DFT results

ZnCr2Se2S2 (F-43m); r2SCAN meta-GGA; theoretical density: 4.82 g/cm³; decomposition energy ΔE_d (compound minus competing phases): 11 meV per atom; cohesive energy: 3.73 eV/atom
Sr2MnGeO6 (Fm-3m); r2SCAN meta-GGA; maximum local magnetic moment: 2.45 μ_B; magnetic polarization J: 0.00 T; E(lowest non-FM order) − E(FM): -18 meV per magnetic atom
vacancy-ordered double perovskite cesium hexabromopalladate(IV), (111) face; r2SCAN meta-GGA; semilocal ionization energy: 6.28 eV; electron affinity (semilocal DFT): 5.31 eV
Sn3S13 (P2_1/m); r²SCAN+rVV10; average volume per atom: 25 A^3/atom
manganese ferrite (MnFe2O4) (Cmcm); r²SCAN+U+rVV10; total magnetic moment per atom: 0.0 μB per atom; vs measured: MnFe2O4 (spinel, Fd-3m): saturation moment per atom 0.669 μB (ceramic, extrapolated to 0 K, fired at 1330 C in CO2/H2 = 100)
Sc2GeF8 (P4/nmm); r²SCAN+rVV10; bulk modulus K: 27 GPa
Hf2NiP (P2_1/m); r2SCAN meta-GGA; modulus of rigidity: 104 GPa; Young's modulus E: 260 GPa
WReF8 (P4/mmm); HSE06 hybrid DFT; average volume per atom: 13 A^3/atom
LiGa2IBr6 (P21); DD-RSH-CAM with spin-orbit coupling; calculated lowest direct band-to-band transition energy minus band gap in DD-RSH-CAM: 0.00 eV
LaNi3Cu2Ge3 (Cmcm); r2SCAN meta-GGA; calculated band gap: 0.0 eV
BaMgSiSe4 (Ama2); DFT (PBE); total magnetic moment per atom: 0.0 μB per atom
LuBe2C2 (P-3m1); r2SCAN meta-GGA; N_C,p(E_F): 0.258 per eV per atom of any kind
Si2H4O(OH)Cl (P1); r²SCAN+rVV10; calculated minimum vertical gap between the valence and conduction bands: 6.59 eV
BaZnGeF6 (P21/m); r²SCAN+rVV10; enthalpy of formation: -3.0 eV/atom
KB2PH8 (Imm2); DFT (PBE); total magnetic moment per atom: 0.0 μB per atom
K2Au3 (R-3m); r2SCAN meta-GGA; theoretical density: 8.13 g/cm³; cohesive energy: 2.74 eV/atom; DOS at E_F: 0.30 per eV per atom